compound & symmetry & case & method & remark & result & expt. \\
\hline
TiMn & Pm-3m & - & PBE & - & largest atomic magnetic moment 1.06 μB; saturation magnetization 0.31 T; absolute value of the spin polarization at E$_{F}$ 71 %; E(lowest non-FM order) − E(FM) 14 meV per magnetic atom & - \\
In$_{2}$Ba$_{3}$P$_{4}$ & C2/c, no. 15 & - & PBE & - & formation energy from the elements -0.84 eV per atom & - \\
FeSbOF6 & Cc & - & r²SCAN+U & - & formation energy from the elements -2.35 eV per atom & - \\
Fe$_{2}$Gd$_{2}$Br & P6$_{3}$/mmc, no. 194 & - & r²SCAN+rVV10 & the magnetic order is undecided & largest atomic magnetic moment 7.28 μB; saturation magnetization 1.32 T; absolute value of the spin polarization at E$_{F}$ 28 %; E(lowest non-FM order) − E(FM) -132 meV per magnetic atom & - \\
W$_{2}$CoKO$_{8}$ & P-3m1, no. 164 & - & r2SCAN & - & calculated bandgap energy 2.24 eV & - \\
FeCd$_{2}$SbO$_{6}$ & R3, no. 146 & - & r²SCAN+U & - & largest atomic magnetic moment 3.99 μB; saturation magnetization 0.00 T; E(lowest non-FM order) − E(FM) -6 meV per magnetic atom & - \\
AlPt$_{4}$Y & Cmmm, no. 65 & - & a learned potential & - & energy difference E(lowest other structure found) − E(crystal) with both relaxed by an ML potential instead of DFT -11 meV atom⁻¹ & - \\
Rb2PtSe5 & P21/m & - & r²SCAN+rVV10 & - & average volume per atom 28.0 Å³/atom & - \\
ReAgO$_{4}$ & I4$_{1}$/a, no. 88 & gap: HSE06, wavelength: 1550, thickness: 500 & an independent-particle absorption spectrum with spin-orbit coupling (r²SCAN, with HSE06's shift) & - & calculated blueshift of the optical absorption onset from the electronic band gap, spin–orbit effects included 0.13 eV; refractive index n at 1550 nm (with SOC) 2.18; double refraction at a wavelength of 1550 nm with spin-orbit effects included 0.035 & - \\
CoFe$_{3}$B$_{8}$ & Pm, no. 6 & - & r2SCAN & - & average volume per atom 7.1 Å³/atom & - \\
Zr$_{3}$Si$_{6}$C$_{6}$N$_{4}$ & P-3m1, no. 164 & - & PBE & - & average volume per atom 11.1 Å³/atom & - \\
GaAgCl$_{5}$ & C2/m, no. 12 & - & r²SCAN+rVV10 & - & mass density 3.18 g cm⁻³; energy above the convex hull of competing phases 27 meV atom⁻¹; cohesion energy 2.83 eV per atom & - \\
CrMnNaBr$_{6}$ & F-43m, no. 216 & - & r²SCAN+U & - & average volume per atom 30.7 Å³/atom & - \\
NbMgNaO$_{4}$ & Imma, no. 74 & - & HSE06 & - & calculated bandgap energy 4.27 eV & - \\
Li$_{6}$Ge$_{2}$O$_{7}$ & P-1, no. 2 & - & r2SCAN & - & formation energy from the elements -2.08 eV per atom & - \\
K2Ni(O2)2 & Immm & - & r²SCAN+U & - & calculated bandgap energy 2.25 eV & - \\
VBr$_{3}$ & Ama2, no. 40 & - & r²SCAN+U+rVV10 & - & mass density 4.55 g cm⁻³; energy above the convex hull of competing phases 62 meV atom⁻¹ & VBr3 (R-3): density = 4.41 g/cm³ (X-ray density) \\
CsAu2Tl & Fm-3m & - & r2SCAN & - & average volume per atom 31.4 Å³/atom & - \\
Rh$_{2}$Ge$_{3}$Se$_{3}$ & R-3, no. 148 & - & r²SCAN+rVV10 & - & formation energy from the elements -0.48 eV per atom & - \\
CuLi$_{2}$KS$_{2}$ & I4mm, no. 107 & - & r²SCAN+rVV10 & - & formation energy from the elements -1.13 eV per atom & - \\
Os$_{2}$MoScB$_{2}$ & P-62m, no. 189 & - & r2SCAN & - & compression modulus 291 GPa & - \\
Y2Cr3O12 & P1 & - & r²SCAN+U & - & net magnetization 0.00 μB/atom & - \\
RuCrSb$_{4}$ & P2/m, no. 10 & - & r²SCAN+rVV10 & - & average volume per atom 22.1 Å³/atom & - \\
CsSi & Cmcm, no. 63 & - & r2SCAN & - & mass density 3.49 g cm⁻³; energy above the convex hull of competing phases 181 meV atom⁻¹; cohesion energy 2.66 eV per atom; total DOS at the Fermi energy 0.57 per eV per atom & - \\
Na$_{4}$B$_{2}$O$_{3}$Te$_{2}$ & P321, no. 150 & - & PBE & - & mass density 3.23 g cm⁻³; energy above the convex hull of competing phases 118 meV atom⁻¹; cohesion energy 4.31 eV per atom & - \\
PtLaSb & F-43m, no. 216 & - & HSE06 & - & formation energy from the elements -1.37 eV per atom & - \\
tetragonal spinel Mn$_{2}$CoO$_{4}$ & - & - & r2SCAN & - & mass density 5.18 g cm⁻³; energy above the convex hull of competing phases -5 meV atom⁻¹; cohesion energy 5.07 eV per atom; total DOS at the Fermi energy 0.07 per eV per atom & - \\
FeThLa$_{2}$Sb$_{6}$ & C2, no. 5 & - & r2SCAN & - & largest atomic magnetic moment 2.73 μB; saturation magnetization 0.00 T; absolute value of the spin polarization at E$_{F}$ 0.0 %; E(lowest non-FM order) − E(FM) -108 meV per magnetic atom & - \\
WMo2Te6 & Cm & - & HSE06 & - & calculated bandgap energy 1.31 eV & - \\
K4PtTe4 & Pmmm & - & HSE06 & - & calculated bandgap energy 0.00 eV & - \\
MnLiCl$_{3}$ & R-3, no. 148 & - & r²SCAN+U & - & formation energy from the elements -1.80 eV per atom & - \\
TlPtKH$_{6}$ & F-43m, no. 216 & - & r2SCAN & - & formation energy from the elements -0.25 eV per atom & - \\